Calculated properties

Within r2SCAN with hybrid band edges, amorphous Ta0.6Y0.4O2.1/GaN (remark: a learned potential made the glass) is found to have a hole barrier height of 1.19 eV.
amorphous In0.8Y0.2O1.5 on GaN was studied in r2SCAN with hybrid band edges (remark: a learned potential made the glass), where its hole barrier height equals 1.35 eV.
amorphous Ti0.9Nb0.1O2.05 on GaN was studied in r2SCAN with hybrid band edges (remark: a learned potential made the glass), where its hole barrier height equals 0.887 eV.
Within r2SCAN with hybrid band edges, amorphous In0.7Lu0.3O0.91N0.39/GaN (remark: a learned potential made the glass) is found to have a hole barrier height of 0.148 eV.